Simulation summary

When trigonal LaBiAl$_{2}$O$_{6}$ (space group P$\bar{3}$m1) is calculated with GGA-PBEsol, the density is 6.310 g/cm3, the average nearest-neighbor distance ⟨d$_{NN}$⟩ is 1.962 Å, the cell length a is 3.615 Å, the unit-cell parameter c is 11.57 Å and the mean Bi-site bond distance (CN = 6) is 2.363 Å.

In the lab, GeO2 (phase not stated) shows a density of 4.228 g/cm³ (298 K). We ran HSE06 on beta-quartz GeO$_{2}$ (space group P6$_{2}$22) and found that its density is 3.527 g/cm3, its average nearest-neighbor distance ⟨d$_{NN}$⟩ is 1.727 Å, its cell length a is 5.382 Å, its unit-cell parameter c is 5.891 Å and its mean Ge-site bond distance (CN = 4) is 1.727 Å.

When orthorhombic Zr$_{2}$Ag$_{2}$Ga$_{3}$Sn (space group Fmmm) is calculated with r²SCAN, the density is 8.175 g/cm3, the average nearest-neighbor distance ⟨d$_{NN}$⟩ is 2.927 Å, the cell length a is 8.073 Å, the unit-cell parameter b is 8.479 Å, the unit-cell parameter c is 8.617 Å and the mean Ga-site bond distance (CN = 12) is 2.967 Å.

We ran r²SCAN on rhombohedral NbSn$_{3}$S$_{7}$Se (space group R3m) and found that its density is 4.358 g/cm3, its average nearest-neighbor distance ⟨d$_{NN}$⟩ is 2.543 Å, its cell length a is 7.460 Å, its unit-cell parameter c is 17.84 Å and its mean Nb-site bond distance (CN = 6) is 2.490 Å.